Calculated properties

- monoclinic HfO2 in P21/c, C on O's site next to Sn on Hf's site, charge -1, spin 1/2, on the O site with 4 Hf at a mean 2.20 Å, about C1 symmetry, nucleus: Hf with 6 O at 2.03 to 2.28 Å and 1 C at 2.24 Å, 2.24 Å from the atom with the most spin: PBEsol on HSE06 geometries (remark: this charge is never the stable one) Voronoi spin population of the atom 0.035 electrons
- 4H-SiC in P63mc, vanadium (V, which isn't a vacancy) on Si's site next to a vacancy of C, 4H polytype, charge -2, spin 1/2, on the hexagonal site of C and the quasi-cubic site of Si, about Cs symmetry, nucleus: Si with 4 C at 1.84 to 1.92 Å, 3.26 Å from the atom with the most spin, mean of 2 alike: PBEsol on HSE06 geometries Voronoi spin population of the atom 0.011 electrons